At the HSE06+SOC level, InAlSb2 (I-42d, tetragonal) shows a 600 K conductivity-to-relaxation-time ratio (undoped) of 4.8e-05 ×10¹⁸ per Ω m s and a 900 K conductivity-to-relaxation-time ratio (undoped) of 0.0047 ×10¹⁸ per Ω m s.
At the DFT (r2SCAN) level, Y2SiO4(CO3) (P-1, triclinic) shows a Fröhlich coupling constant α for holes of 8.00 and an effective LO phonon energy ħω_LO of 65 meV.
At the DFT (r2SCAN) level, KBe2(BO3)F2 (R32, rhombohedral) (300 K) shows a grain-interior phonon thermal conductivity parallel to a at 100 nm grain size of 4.1 W m⁻¹ K⁻¹, a phonon thermal conductivity in the b direction inside one 100 nm grain of 4.1 W m⁻¹ K⁻¹ and a c-axis lattice thermal conductivity of a single 100 nm grain of 1.0 W m⁻¹ K⁻¹.
According to r2SCAN+U, MnSnF6 (R-3) (at 300 K) has a grain-interior phonon thermal conductivity parallel to a at 100 nm grain size of 2.8 W m⁻¹ K⁻¹, a phonon thermal conductivity in the b direction inside one 100 nm grain of 2.8 W m⁻¹ K⁻¹ and a c-axis lattice thermal conductivity of a single 100 nm grain of 3.6 W m⁻¹ K⁻¹.
At the DFT (r2SCAN) level, Ga2GeS (I-42d, tetragonal) shows an rms atomic displacement of gallium per Cartesian direction at 298 K of 0.101 Å, an rms atomic displacement of germanium per Cartesian direction at 298 K of 0.094 Å and an rms atomic displacement of sulfur per Cartesian direction at 298 K of 0.090 Å.
At the DFT (r2SCAN) level, FeZr2S4 (Cm) (at 600 K) shows a grain-interior phonon thermal conductivity parallel to a at 100 nm grain size of 2.4 W m⁻¹ K⁻¹, a phonon thermal conductivity in the b direction inside one 100 nm grain of 4.7 W m⁻¹ K⁻¹ and a c-axis lattice thermal conductivity of a single 100 nm grain of 3.5 W m⁻¹ K⁻¹.
According to hybrid DFT (HSE06), RbBO2 (R-3c) has an electronic contribution to the dielectric constant of 2.31, a RI of 1.52, a birefringence of 0.097, a sub-gap reflectivity R of 0.042 and an αe of 4.67 Å³ per formula unit.
According to DFT (r2SCAN), Ba3(PSe4)(PO4) (P-1) (at 300 K) has a phonon frequency below which 50% of the heat is carried of 32 1/cm and a phonon frequency below which 90% of the heat is carried of 132 1/cm.